First-principles data

r2SCAN run on orthorhombic FeGaO₃ in Pna2₁ finished: density = 5.55 g/cm³, E_hull (compound itself excluded from the hull) = 17 meV per atom, energy of cohesion = 5.08 eV per atom [lab value: density = 5330 kg/m³]
r2SCAN run on BiInO₃ (bismuth indium oxide) in R3c finished: density = 8.52 g/cm³, E_hull (compound itself excluded from the hull) = 31 meV per atom, energy of cohesion = 4.18 eV per atom
r2SCAN run on Ca₃Y₂P₄ (calcium yttrium phosphide) in C2/c finished: density = 3.07 g/cm³, energy of cohesion = 4.54 eV per atom
r2SCAN run on MgInN in I-4m2 finished: density = 4.93 g/cm³, E_hull (compound itself excluded from the hull) = 178 meV per atom, energy of cohesion = 3.32 eV per atom, Fermi-level density of states = 0.18 per eV per atom
r2SCAN run on H₂MnN₆V₁₁ in Pm finished: density = 6.17 g/cm³, E_hull (compound itself excluded from the hull) = 42 meV per atom, energy of cohesion = 5.33 eV per atom, Fermi-level density of states = 0.48 per eV per atom
r2SCAN+rVV10 run on AsCrSe₄Zr₂ in R3̄m finished: density = 5.49 g/cm³, E_hull (compound itself excluded from the hull) = 169 meV per atom, energy of cohesion = 4.81 eV per atom, Fermi-level density of states = 0.45 per eV per atom
r2SCAN run on Sc3HfH8 in R-3m finished: density = 5.01 g/cm³, E_hull (compound itself excluded from the hull) = 8 meV per atom, energy of cohesion = 3.80 eV per atom, Fermi-level density of states = 0.21 per eV per atom
r2SCAN run on CuFe5N4 in P1 finished: density = 6.22 g/cm³, E_hull (compound itself excluded from the hull) = 209 meV per atom, energy of cohesion = 4.55 eV per atom, Fermi-level density of states = 0.41 per eV per atom
r2SCAN run on YInN₂ (yttrium indium nitride) in Cmcm finished: density = 6.53 g/cm³, E_hull (compound itself excluded from the hull) = 91 meV per atom, energy of cohesion = 4.96 eV per atom
r2SCAN+rVV10 run on RhSnSb in Cmce, no spin finished: density = 9.16 g/cm³, energy of cohesion = 4.37 eV per atom, Fermi-level density of states = 0.55 per eV per atom
r2SCAN run on SrFe₅P₃ (strontium iron phosphide) in Cmcm finished: density = 5.84 g/cm³, E_hull (compound itself excluded from the hull) = 61 meV per atom, energy of cohesion = 4.41 eV per atom, Fermi-level density of states = 0.50 per eV per atom
r2SCAN+rVV10 run on Cu₃As₂ (copper arsenide) in Cmcm finished: density = 7.39 g/cm³, E_hull (compound itself excluded from the hull) = 79 meV per atom, energy of cohesion = 3.62 eV per atom, Fermi-level density of states = 0.40 per eV per atom